DFT results

We ran DFT-r2SCAN on orthorhombic CeMg₂Rh (Cmcm) and found that its D_calc is 5.42 g cm⁻³, its energy above the lowest-energy combination of other phases is 14 meV/atom, its cohesive energy (E_coh) is 3.65 eV atom⁻¹ and its electronic density of states at the Fermi level N(E_F) is 0.95 per eV per atom. We ran r²SCAN+rVV10 on tetragonal InNaTe₂ (I4̄2d) and found that its D_calc is 4.39 g cm⁻³, its energy above the lowest-energy combination of other phases is 23 meV/atom and its cohesive energy (E_coh) is 2.90 eV atom⁻¹. When hexagonal BeCaGe (P6̄m2) is calculated with DFT-r2SCAN, the D_calc is 3.46 g cm⁻³, the energy above the lowest-energy combination of other phases is 34 meV/atom, the cohesive energy (E_coh) is 3.73 eV atom⁻¹ and the electronic density of states at the Fermi level N(E_F) is 0.34 per eV per atom. We ran r²SCAN+rVV10 on orthorhombic B₄Fe₂Mn (Immm) and found that its D_calc is 6.32 g cm⁻³, its energy above the lowest-energy combination of other phases is 30 meV/atom, its cohesive energy (E_coh) is 5.78 eV atom⁻¹ and its electronic density of states at the Fermi level N(E_F) is 0.26 per eV per atom. We ran r²SCAN+rVV10 on monoclinic S₃Sb₂ (P2₁/c) and found that its D_calc is 4.32 g cm⁻³, its energy above the lowest-energy combination of other phases is 34 meV/atom and its cohesive energy (E_coh) is 3.25 eV atom⁻¹. In experiments on S3Sb2 (Pnma), the cohesive energy is 3.12 eV per atom (heats of formation). In experiments on S3Sb2 (orthorhombic, Pnma), the density is 4.6 g/cm³. We ran r²SCAN+rVV10 on kermesite (OS₂Sb₂) and found that its D_calc is 4.83 g cm⁻³, its energy above the lowest-energy combination of other phases is -5 meV/atom and its cohesive energy (E_coh) is 3.62 eV atom⁻¹. Experimentally, it has a density of 4.68 g/cm³ (kermesite, specific gravity). When orthorhombic ordered PbZr₀.₄Ti₀.₆O₃ (Pmm2) is calculated with DFT-r2SCAN, the D_calc is 7.76 g cm⁻³ and the cohesive energy (E_coh) is 5.88 eV atom⁻¹. We ran DFT-r2SCAN on orthorhombic Be₂HgZr₂ (Cmmm) and found that its D_calc is 8.10 g cm⁻³, its energy above the lowest-energy combination of other phases is 13 meV/atom, its cohesive energy (E_coh) is 4.17 eV atom⁻¹ and its electronic density of states at the Fermi level N(E_F) is 0.44 per eV per atom. When rhombohedral KPrTe₂ (R3̄m) is calculated with DFT-r2SCAN, the D_calc is 4.72 g cm⁻³ and the energy above the lowest-energy combination of other phases is -139 meV/atom. When 2H-AgGaO₂ (P6₃/mmc) is calculated with DFT-r2SCAN, the D_calc is 7.27 g cm⁻³, the energy above the lowest-energy combination of other phases is -63 meV/atom and the cohesive energy (E_coh) is 4.27 eV atom⁻¹. We ran r²SCAN+rVV10 on chalcopyrite As₂MgSn and found that its D_calc is 4.45 g cm⁻³, its energy above the lowest-energy combination of other phases is -23 meV/atom and its cohesive energy (E_coh) is 3.24 eV atom⁻¹. We ran DFT-r2SCAN on rhombohedral Fe₈TaZr₃ (R3m) and found that its D_calc is 8.59 g cm⁻³, its energy above the lowest-energy combination of other phases is 16 meV/atom, its cohesive energy (E_coh) is 5.35 eV atom⁻¹ and its electronic density of states at the Fermi level N(E_F) is 0.62 per eV per atom. When trigonal Ga₂S (P3̄m1) is calculated with r²SCAN+rVV10, the D_calc is 5.17 g cm⁻³, the energy above the lowest-energy combination of other phases is 245 meV/atom, the cohesive energy (E_coh) is 3.32 eV atom⁻¹ and the electronic density of states at the Fermi level N(E_F) is 0.28 per eV per atom. In the lab, Ga2S (hexagonal) shows a density of 4.18 g/cm³. When hexagonal LaSnZn (P6₃/mmc) is calculated with rev-vdW-DF2, the D_calc is 6.90 g cm⁻³, the energy above the lowest-energy combination of other phases is -65 meV/atom and the electronic density of states at the Fermi level N(E_F) is 0.17 per eV per atom. We ran r²SCAN+rVV10 on tetragonal ordered Mg₀.₂₅Hg₀.₅Zn₀.₂₅Te (I4̄) and found that its D_calc is 6.38 g cm⁻³, its energy above the lowest-energy combination of other phases is 13 meV/atom and its cohesive energy (E_coh) is 2.33 eV atom⁻¹. We ran r²SCAN+rVV10 on tetragonal Ga₂Se₂Te (I4₁md) and found that its D_calc is 4.99 g cm⁻³, its energy above the lowest-energy combination of other phases is -10 meV/atom and its cohesive energy (E_coh) is 3.39 eV atom⁻¹.